{"compound": "intermediate of the gas-phase ligand exchange Sc(Me-amd)3 + BH3 → ScH(Me-amd)2 + BH2N(C(CH3)(NCH3))(CH3)", "system": "singlet, with both the old and the new bonds; Me-amd: N,N'-dimethylacetamidinate", "method": "ωB97X-D3(BJ)", "scandium–nitrogen distance for the bond that the reaction cleaves [Å]": 2.20, "Mayer bond order (MBO) of the Sc–N bond cleaved during the reaction": 0.43, "boron–hydrogen distance for the bond that the reaction cleaves [Å]": 1.25, "Mayer bond order (MBO) of the B–H bond cleaved during the reaction": 0.75, "d(Sc–H) for the bond formed by the reaction [Å]": 2.11, "MBO(Sc–H) for the bond formed during the reaction": 0.22}